Simulation summary

[r²SCAN with HSE06 band edges] ferroelectric lithium niobate (space group R3c), Fe at the Nb position (Fe_{Nb}) (remark: less sure for a partly filled d or f shell; the host's gap is unsure; this method missed its lab check): transition level above valence band (-2/-3) = 4.13 eV, transition level below conduction band (-2/-3) = 0.90 eV
[G0W0 from r²SCAN + r²SCAN relaxation energies] Al8SbAs7 (space group F-43m), H on As's site, an ordered alloy, on the 24g site with 4 Al neighbours at a mean 2.47 Å (remark: a charge may not be stable; not converged with the cell's size; not checked against measurements): transition level above valence band (0/-1) = 1.79 eV
[DFT (r2SCAN)] zinc-blende GaP (space group F-43m), Pd on Ga's site, net spin 2 μB at charge -1 and 1 μB at charge -2 (remark: the spin is unsure; this method missed its lab check): transition level above valence band (-1/-2) = 1.20 eV, transition level below conduction band (-1/-2) = 0.65 eV
[r²SCAN with HSE06 band edges] magnesium aluminate spinel, interstitial Zn (Zn_{i}) (remark: a lower state may be missing; the host's gap may be too narrow): transition level above valence band (+2/0) = 6.09 eV, transition level below conduction band (+2/0) = 1.09 eV
[hybrid DFT (HSE06)] cubic lanthanum oxide, interstitial Pd (Pd_{i}) (remark: a lower state may be missing; the guest may have taken a host atom's site; less sure for a partly filled d or f shell; r2SCAN misplaces the host's 4f levels; a charge may not be stable; the host's gap may be too narrow; this method missed its lab check): transition level above valence band (-2/-3) = 4.78 eV, transition level below conduction band (-2/-3) = 0.16 eV
[HISS] diamond (carbon), substitutional Pt (Pt_{C}), net spin 3 μB at charge -1 and 2 μB at charge -2 (remark: this method missed its lab check): transition level above valence band (-1/-2) = 5.75 eV, transition level below conduction band (-1/-2) = 0.27 eV
[r²SCAN+rVV10 on r²SCAN geometries] Ni interstitial in a-SnO2, mean over cells' lowest sites (remark: not checked against measurements; a learned potential made the glass; charge or spin leaves the guest in some cells): transition level above valence band (+3/+2) = 0.60 eV
[G0W0 from r²SCAN + r²SCAN relaxation energies] B-niobium pentoxide, Pb at the Nb position (Pb_{Nb}) (remark: spin-orbit coupling matters here, and is left out; the host's gap is unsure; not converged with the cell's size; not checked against measurements): transition level above valence band (-1/-3) = 3.09 eV
[DFT (r2SCAN)] oxygen interstitial (O_i) in low-density amorphous InGaZnO4, density 5.53 g/cc, at a site where it rests at charge 0 as a peroxide ion, with O bonded to Zn at 2.06 Å, Ga at 2.28 Å, In at 2.38 Å, and O bonded to Zn at 2.01 Å, In at 2.19 Å (remark: a learned potential made the glass; not checked against measurements, and a related check on crystals missed; one site in one model): transition level above valence band (0/-2) = 0.81 eV
[r²SCAN with HSE06 band edges] orthorhombic tantalum(V) nitride, Se at the N position (Se_{N}), on the 8f site with 3 Ta neighbours at a mean 2.01 Å (remark: an unsure finite-size correction; this method missed its lab check): transition level above valence band (+5/+3) = 0.60 eV, transition level below conduction band (+5/+3) = 1.67 eV
[hybrid DFT (HSE06)] zinc-blende ZnS, interstitial C (C_{i}) (remark: a lower state may be missing; the host's gap may be too narrow; this method missed its lab check): transition level above valence band (+1/0) = 1.42 eV, transition level below conduction band (+1/0) = 1.96 eV, transition level above valence band (0/-1) = 2.54 eV, transition level below conduction band (0/-1) = 0.84 eV, transition level above valence band (-1/-2) = 3.05 eV, transition level below conduction band (-1/-2) = 0.32 eV
[DD-RSH-CAM] cubic Al4Sb3As (space group P-43m), Li at the Al position (Li_{Al}), an ordered alloy (remark: not converged with the cell's size; spin-orbit coupling matters here, and is left out): transition level above valence band (0/-1) = 0.16 eV, transition level below conduction band (0/-1) = 1.31 eV
[r²SCAN+rVV10 + spin-orbit coupling] free-standing 2H-phase WSe2 monolayer with one Se atom replaced by OH2 (remark: such values missed their lab check): transition level above valence band (+2/+1) = -0.22 eV, transition level below conduction band (+2/+1) = 1.63 eV, transition level relative to the vacuum level (+2/+1) = -5.31 eV
[DD-RSH-CAM] WO3 (space group P21/c), Pd on W's site (remark: less sure for a partly filled d or f shell): transition level above valence band (+1/-1) = 1.94 eV, transition level below conduction band (+1/-1) = 1.92 eV
[HISS] 4H-silicon carbide, pair made of a vacant Si site and vanadium at the Si position, on the hexagonal site of Si and the quasi-cubic site of Si, net spin 1 μB at charge -2 and 0 μB at charge -3 (remark: the spin is unsure; may be a broken-symmetry spin state; this method missed its lab check): transition level above valence band (-2/-3) = 2.73 eV, transition level below conduction band (-2/-3) = 0.95 eV
[HSE06 + a hydrogenic model with r²SCAN's band mass] Ga7AlAs8 (space group F-43m), interstitial Mg, an ordered alloy (remark: a lower state may be missing; spin-orbit coupling matters here, and is left out; this method missed its lab check): transition level above valence band (+2/+1) = 1.46 eV, transition level below conduction band (+2/+1) = 0.03 eV, transition level above valence band (+1/0) = 1.48 eV, transition level below conduction band (+1/0) = 0.00 eV
[DD-RSH-CAM] triclinic Ge4SeS3 (space group P-1), Ta at the Ge position (Ta_{Ge}), an ordered alloy, on the 2i site with 3 S neighbours at a mean 2.44 Å (remark: spin-orbit coupling matters here, and is left out; less sure for a partly filled d or f shell): transition level above valence band (+2/+1) = 0.35 eV, transition level below conduction band (+2/+1) = 1.22 eV, transition level above valence band (+1/0) = 0.70 eV, transition level below conduction band (+1/0) = 0.87 eV, transition level above valence band (0/-1) = 1.16 eV, transition level below conduction band (0/-1) = 0.41 eV
[DD-PBE0 on r²SCAN geometries] an extra Ir atom in organosilicate glass (SiCOH) with one methyl group to three Si, mean over cells' lowest sites (remark: not checked against measurements; the glass is a bond-switching model): transition level above valence band (+1/0) = 4.79 eV, transition level above valence band (0/-1) = 6.55 eV
[G0W0 from r²SCAN + r²SCAN relaxation energies] cubic Sc2O3 (space group Ia-3), Se on O's site (remark: an unsure finite-size correction; the host's gap may be too narrow; not converged with the cell's size; not checked against measurements): transition level above valence band (+6/+4) = 0.66 eV, transition level above valence band (+4/+2) = 1.63 eV
[DD-r²SCAN] sapphire (alumina), H–La complex (H_{i}–La_{Al}), in its lowest form at each charge (remark: not checked against measurements): transition level above valence band (+1/-1) = 6.81 eV, pressure coefficient of the transition level's height above the valence band (+1/-1) = 8 meV/GPa, pressure coefficient of the transition level's depth below the conduction band (+1/-1) = 42 meV/GPa
[DD-RSH-CAM] stibnite (antimony trisulfide), W at the Sb position (W_{Sb}), on the 4c site with 5 S neighbours at a mean 2.70 Å (remark: spin-orbit coupling matters here, and is left out; less sure for a partly filled d or f shell; a charge may not be stable): transition level above valence band (+3/+2) = 0.68 eV, transition level below conduction band (+3/+2) = 1.13 eV, transition level above valence band (+2/+1) = 0.85 eV, transition level below conduction band (+2/+1) = 0.96 eV, transition level above valence band (+1/0) = 1.01 eV, transition level below conduction band (+1/0) = 0.80 eV
[DFT (r2SCAN)] beta-Si3N4 (space group P63/m), Hf on Si's site next to a vacancy of N, on the N site with 3 Si neighbours at a mean 1.73 Å, net spin 0 μB at charge +1 and 1 μB at charge 0 (remark: this method missed its lab check): transition level above valence band (+1/0) = 1.53 eV, transition level below conduction band (+1/0) = 3.45 eV
[HISS] zinc-blende gallium arsenide, vacancy–Si complex (Va_{As}–Si_{As}), net spin 0 μB at charge +2 and 1 μB at charge +1 (remark: one charge is never the lowest (negative U); this method missed its lab check): transition level above valence band (+2/+1) = 0.65 eV, transition level below conduction band (+2/+1) = 1.07 eV
[DD-r²SCAN] wurtzite GaN (space group P63mc), Al on Ga's site next to interstitial H, net spin 1 μB at charge 0 and 0 μB at charge -1 (remark: one charge is never the lowest (negative U); the pair isn't bound at some charges): transition level above valence band (0/-1) = 2.13 eV, transition level below conduction band (0/-1) = 1.56 eV